Simulation summary

We ran PET-OMat-S (machine-learned potential) on an atomically thin sheet of S₈Sn₃V and found that its formation enthalpy is -0.45 eV per atom.

We ran PBE+D3(BJ) on In3GaSe4 [P3m1] and found that its formation enthalpy is -0.48 eV per atom.

We ran PET-OMat-S (machine-learned potential) on orthorhombic Ga₄Na₉ [Cmcm, no. 63] and found that its formation enthalpy is -0.01 eV per atom.

When cubic FeI₆Pb₂ [Fm3̄m, no. 225] is calculated with SevenNet-l3i5 (machine-learned potential), the formation enthalpy is -0.28 eV per atom.

When trigonal BeCd₃S₆Zn₂ [P3m1, no. 156] is calculated with PBEsol, the formation enthalpy is -0.68 eV per atom.

When trigonal MoN₂V [P3̄m1, no. 164] (P-3m1 order with 12% unlike pairs) is calculated with PET-MAD-S 1.6 (machine-learned potential), the formation enthalpy is -0.91 eV per atom.

In experiments on Nb2O5 (phase not stated), the formation enthalpy is -454 kcal/mol, or -2.81 eV/atom (298 K). We ran PBE+D3(BJ) on monoclinic Nb₂O₅ [P2₁/m, no. 11] and found that its formation enthalpy is -2.63 eV per atom.

When orthorhombic HfO₆Pb₂Ti [Pmm2, no. 25] is calculated with PBEsol, the formation enthalpy is -2.51 eV per atom.

We ran PBEsol on hexagonal C₆MoNbW₄ [P6̄m2, no. 187] and found that its formation enthalpy is -0.24 eV per atom.

When orthorhombic ordered W₀.₂₅Mo₀.₇₅S₂ [Pmm2, no. 25] is calculated with PBE (remark: doubtful: it includes the strain energy of another functional's geometry), the formation enthalpy is -0.87 eV per atom.

When tetragonal O₆Sr₂TaTi [P4/mmm, no. 123] is calculated with LAK (remark: doubtful: it includes the strain energy of another functional's geometry), the formation enthalpy is -3.39 eV per atom.

We ran SevenNet-l3i5 (machine-learned potential) on trigonal As₅O₉Tl₃ [P31m, no. 157] and found that its formation enthalpy is -1.11 eV per atom.

We ran MACE-MPA-0 (machine-learned potential) on orthorhombic GeHfSiZr [Pmma, no. 51] (remark: doubtful) and found that its formation enthalpy is -0.51 eV per atom.

We ran PBEsol on trigonal C₃Hf₂Zr [P3̄m1, no. 164] and found that its formation enthalpy is -1.00 eV per atom.

We ran PET-OMat-S (machine-learned potential) on orthorhombic SSe₂Sn₃ [Immm, no. 71] and found that its formation enthalpy is -0.43 eV per atom.

We ran PBEsol on cubic Mg₇V [Fm3̄m, no. 225] (remark: not the ground state; doubtful: it includes the strain energy of another functional's geometry) and found that its formation enthalpy is 0.19 eV per atom.